{"compound": "Ni5Cu3", "space_group": "R-3m", "system": "neutral Cu-on-Ni antisite (site 2 of 3), 32-atom cell, Ni-rich", "method": "GGA-PBEsol", "formation energy [eV]": -0.2}
{"compound": "Ca2MnPd9", "space_group": "P4/mmm", "system": "neutral Pd vacancy (site 3 of 4), 24-atom cell, from the pure elements", "method": "PET-OMat-S (machine-learned potential)", "formation energy [eV]": 1.0}